Calculated properties

cesium tetraphenylborate (space group I-42m, No. 121) by r2SCAN+rVV10 => average on-site IFC (Cs) 51 N/m, average on-site IFC (B) 479 N/m, average on-site IFC (C) 758 N/m, average on-site IFC (H) 225 N/m
CdZn4S5 (space group P3m1) by r2SCAN => highest infrared-active longitudinal optical mode frequency 348 cm^-1 [experimental value: Cd0.2Zn0.8S (alloy): zone-centre LO phonon 348 cm⁻¹ (main oscillator of two-mode spectrum, infrared reflection)]